Simulation summary

formula; system; functional; remark; final-state (screening) contribution to the N 1s binding energy shift from the substrate line [eV]
AlN(0001) with 0.75 ML OH and 0.25 ML H2O together capping every top Al atom; "N atom (in C8H26HfN4; bonded to 2 C and Hf; one of 2 alike) of reacted Hf(NMe2)4 (turned into C8H26HfN4 (with H2 from the slab, on O)), adsorbate coverage of 1.00 per nm²"; r2SCAN ΔSCF on r2SCAN+rVV10 geometries; "its lab check passed, but had no case like this; the slab has an unscreened polarization field; the surface is metastable, as it has a lower form; other products may be lower"; 0.52